Calculated properties

r²SCAN predicts that KBe5Al4B11O28 (P2) has a theoretical min. direct gap of 7.61 eV.
r²SCAN gives Ba2Zn3Se5 (#29) a volumetric mass density of 5.03 g/cm3, an energy relative to competing phases of 30 meV per atom and an atomisation energy per atom of 3.55 eV atom⁻¹.
GGA-PBEsol predicts that Ti3Mn3GaSi2 (#189) has a formation energy from the elements of -0.5 eV atom⁻¹.
r2SCAN+DMFT at 600 K with a fixed double counting gives Co2PdAuGe2 (#38) (double counting: fixed, bands: r2scan, kelvin: 600) a relative DMFT spectral weight of the magnetic ions at the poorer gap edge (taken as 0 for no gap or a gap set by a wide band) of 0.00 %.
r²SCAN predicts that Sc5Hf5Si6 (#38) has a volumetric mass density of 7.17 g/cm3, an atomisation energy per atom of 5.78 eV atom⁻¹ and a DOS at the Fermi level of 0.364 per eV per atom.
r2SCAN+rVV10 gives PdCrSe3 (P2/m) a formation energy from the elements of -0.5 eV atom⁻¹.
r²SCAN gives HfMnNiZn2Ge4 (#129) an atomic volume of 16 Å³ per atom.
r²SCAN predicts that ScIn(BO3)2 (R-3) has a formation energy from the elements of -2.8 eV atom⁻¹.
PBEsol+DMFT at 600 K with a fixed double counting, paramagnetic predicts that Chevrel-phase TbMo6S8 (remark: 4f levels left out; 4f moments left out) has a DMFT spectral gap in the paramagnetic state of 0.0 eV, a DMFT mass renormalization of 1.10, a DMFT-calculated electronic heat capacity coefficient per f.u. of 15.3 mJ/(mol K²), an instantaneous local moment from dynamical mean-field theory of 1.7 μ_B and a long-time local moment from DMFT of 0.10 μ_B. Experimentally, it has a band gap of 0 eV (Mo6PbS8 type, a metal, no gap).
r²SCAN gives ordered Na0.75Li0.25FeO3 (#148) an atomic volume of 10 Å³ per atom.
r²SCAN gives MnFe5Ge2 (#139) a net magnetic moment μ of 1.9 μB per atom.
r²SCAN predicts that HfTiC (#123) has an atomic volume of 15 Å³ per atom.
r2SCAN+rVV10 gives the (101) NaTlBr4 surface (#19) a γ_surf of 0.2 J/m2.
r²SCAN gives BaBiCuF7 (P2/c) a formation energy from the elements of -2.9 eV atom⁻¹.
r2SCAN+rVV10 predicts that Sn2Sb2O5 (#14) has an atomic volume of 15 Å³ per atom.
HSE gives Cs3LaBi2Se6 (C2/m) a theoretical band-gap energy of 2.6 eV.